PBEsol predicts that Ni2ScGe3 in I4/mmm has a bulk modulus of 126 GPa.

optB88-vdW gives VRh3 in Pm-3m a density of states within about 0.4 eV of the Fermi level of 0.779 states/eV per atom.

MS-B86bl gives ZnPdMg3(001) in C2/m (11.3 Å film) a calculated band gap of 0.00 eV.

vdW-DF2 gives the (010) surface of TaMn2B4 in Immm (7.8 Å film) (remark: doubtful: it includes the strain energy of another functional's geometry) a surface energy of 2.81 J/m².

vdW-DF-cx gives a neutral vacant aluminum site in Al2YLaO6 in Imm2 (40-atom cell, from the pure elements) (remark: doubtful: it includes the strain energy of another functional's geometry) a defect formation energy of 12.40 eV.

HSE06 gives B substituting for N in ZrMo2N3 in P63/mcm (16.7% B) a density of states within about 0.4 eV of the Fermi level of 0.222 states/eV per atom.

r2SCAN gives HgAg2GeTe4(100) in I-42m (6.3 Å film) an electron affinity of 4.23 eV.

OFR2 gives a neutral Sc-on-Y antisite in YScPd in P31m (27-atom cell, from the pure elements) (remark: doubtful: it includes the strain energy of another functional's geometry) a defect formation energy of 0.23 eV.

r2SCAN predicts that Sn2Nb in I4/mcm has a density of states within about 0.2 eV of the Fermi level of 0.580 states/eV per atom.

PBEsol gives Sc substituting for Ti in TiIrRhIn in I-4m2 (1 in 8) a density of states within about 0.4 eV of the Fermi level of 0.319 states/eV per atom.

LDA predicts that Hg2MgTe3(100) in Cmc2_1 (13.7 Å film) (remark: doubtful: it includes the strain energy of another functional's geometry) has a surface energy of 0.21 J/m².

PBEsol predicts that InTlK4Cl6 in C2/m has a volume of 30.7 Å³ per atom.